Relaxed structures from a DFT study of the etch step CH3F(g) → CH3 (on 2 Ni) + F (on 1 Si) (CH3F breaking its C-F bond) on bare NiSi(010), in the setting Pnma, whose b is the shortest axis

They can include metastable forms and reference structures, such as a clean host or a free molecule. Learned potentials proposed many of the starting structures, and made any amorphous part.

A slab (CFH3Ni40Si40), relaxed in r2SCAN+rVV10 with the first 32 atoms held:
85
Lattice="10.1792 0 0 0 11.0949 0 0 0 22.5" pbc="T T F"
Si 4.181 0.468 6
Si 9.271 0.468 6
Si 1.636 2.305 6
Si 6.726 2.305 6
Ni 5.048 3.819 6
Ni 10.138 3.819 6
Ni 2.503 4.502 6
Ni 7.593 4.502 6
Si 4.181 6.016 6
Si 9.271 6.016 6
Si 1.636 7.853 6
Si 6.726 7.853 6
Ni 5.048 9.367 6
Ni 10.138 9.367 6
Ni 2.503 10.049 6
Ni 7.593 10.049 6
Ni 2.586 1.045 7.674
Ni 7.676 1.045 7.674
Ni 0.041 1.728 7.674
Ni 5.131 1.728 7.674
Si 3.453 3.242 7.674
Si 8.543 3.242 7.674
Si 0.908 5.079 7.674
Si 5.998 5.079 7.674
Ni 2.586 6.593 7.674
Ni 7.676 6.593 7.674
Ni 0.041 7.276 7.674
Ni 5.131 7.276 7.674
Si 3.453 8.79 7.674
Si 8.543 8.79 7.674
Si 0.908 10.626 7.674
Si 5.998 10.626 7.674
Si 4.172 5.814 9.17
Si 9.267 5.825 9.171
Si 1.631 8.047 9.167
Si 6.72 8.049 9.174
Si 4.164 0.574 9.412
Si 9.257 0.591 9.441
Si 1.627 2.182 9.437
Si 6.71 2.192 9.423
Ni 5.024 3.704 9.378
Ni 10.124 3.705 9.37
Ni 2.467 4.373 9.384
Ni 7.557 4.387 9.36
Ni 5.011 9.487 9.369
Ni 10.101 9.485 9.363
Ni 2.483 10.16 9.363
Ni 7.568 10.166 9.39
Ni 2.578 6.616 10.564
Ni 7.667 6.607 10.57
Ni 0.031 7.263 10.57
Ni 5.119 7.254 10.556
Si 0.873 5.172 10.879
Si 5.957 5.174 10.886
Si 3.425 8.707 10.882
Si 8.506 8.7 10.885
Ni 5.086 1.687 11.21
Si 3.452 3.283 11.209
Si 8.612 3.302 11.162
Si 0.979 10.572 11.171
Si 5.956 10.579 11.209
Ni 2.578 1.089 11.253
Ni 7.621 1.092 11.258
Ni 0.025 1.675 11.29
Si 6.66 2.813 12.536
Ni 2.448 4.955 12.461
Ni 7.574 4.96 12.459
Si 9.368 6.44 12.548
Si 4.237 6.455 12.538
Si 1.724 7.431 12.548
Si 6.805 7.443 12.53
Ni 4.989 8.881 12.483
Ni 10.117 8.923 12.458
Ni 4.957 4.229 12.585
Ni 10.077 4.213 12.582
Ni 2.447 9.654 12.586
Ni 7.503 9.677 12.561
Si 9.215 11.086 12.579
Si 4.141 0.068 12.799
Si 1.58 2.708 12.751
F 1.862 2.155 14.239
C 4.575 0.644 14.541
H 5.653 0.56 14.703
H 4.264 1.675 14.707
H 4.069 0.006 15.269
